crystal, method, remark, result
single Cu adatom at a B-type step on Cu(111) with Mg in every other edge site, transition-state theory on RPBE with r²SCAN+rVV10's prefactor, "the same calculation in r2SCAN+rVV10 missed its lab check on barriers; the adatom is metastable, as it's lower once it enters or rearranges the surface; the added element's arrangement is assumed; the prefactor is assumed, and may be tenfold off", rate per path of descending the step by exchange (25 °C) 1.9e+10 s⁻¹; rate per path of descending the step by exchange (100 °C) 4.8e+10 s⁻¹
a single Rh adatom at an A step (with a square microfacet) of Rh(111), transition-state theory on r²SCAN+rVV10 with PBEsol's prefactor, "this method missed its lab check on barriers; the slab's magnetism may be an artefact; the prefactor is assumed, and may be tenfold off", rate per path of descending the step by exchange (25 °C) 2.5e+06 s⁻¹; rate per path of descending the step by exchange (100 °C) 3.9e+07 s⁻¹; rate per path of descending the step by exchange (250 °C) 9.2e+08 s⁻¹; rate per path of descending the step by exchange (400 °C) 5.3e+09 s⁻¹
single Rh adatom at an A step (with a square microfacet) of Ir(111), transition-state theory on RPBE with r²SCAN+rVV10's prefactor, "the same calculation in r2SCAN+rVV10 missed its lab check on barriers; the prefactor is assumed, and may be tenfold off", rate per path of descending the step by exchange (25 °C) 0.12 s⁻¹; rate per path of descending the step by exchange (100 °C) 59 s⁻¹; rate per path of descending the step by exchange (250 °C) 67000 s⁻¹; rate per path of descending the step by exchange (400 °C) 3.3e+06 s⁻¹
Mo adatom at a close-packed step on Mo(110) with Al at alternate step-edge sites, transition-state theory on PBEsol with r²SCAN+rVV10's prefactor, "the same calculation in r2SCAN+rVV10 missed its lab check on barriers; the adatom is metastable, as it's lower once it enters or rearranges the surface; the added element's arrangement is assumed; the prefactor is assumed, and may be tenfold off", rate per path of descending the step by exchange (25 °C) 82 s⁻¹; rate per path of descending the step by exchange (100 °C) 10000 s⁻¹; rate per path of descending the step by exchange (250 °C) 2.4e+06 s⁻¹; rate per path of descending the step by exchange (400 °C) 5e+07 s⁻¹